[r²SCAN] ScTe (P63/mmc): percent a-axis strain at 1% volumetric strain = 0.37, Δc/c_0 in percent at a ΔV/V_0 of 1% = 0.26
[r²SCAN] PrCrGe₃ (P6₃/mmc): percent a-axis strain at 1% volumetric strain = 0.26, Δc/c_0 in percent at a ΔV/V_0 of 1% = 0.48
[r²SCAN] Pt₃In₂ (P6₃/mmc): percent a-axis strain at 1% volumetric strain = 0.26, Δc/c_0 in percent at a ΔV/V_0 of 1% = 0.49
[r²SCAN] ZrCoGa (P6̄2m): percent a-axis strain at 1% volumetric strain = 0.29, Δc/c_0 in percent at a ΔV/V_0 of 1% = 0.43